DFT results

We ran r²SCAN+rVV10 on the reaction Mg-O + NH3 → Mg-NH2 + H-O of one molecule with one Mg-O bond in CaMgSi2O6 (amorphous) (at one 1.97 Å bond picked for a low product, with the attacked Mg bonded to 4 O, and the leaving O to 1 Si and 2 Mg at angles of 112° and 125° to the bond, at the transition state) (remark: a learned potential made the glass; other bonds change too; the attacked bond doesn't fully break) and found that its Bader atomic charge Q of the attacked magnesium centre is 1.69 e, its QTAIM charge of the leaving O atom is -1.46 e, its Bader effective charge of the N atom originating from the molecule is -1.58 e and its net Bader charge on the transferring H is 0.59 e.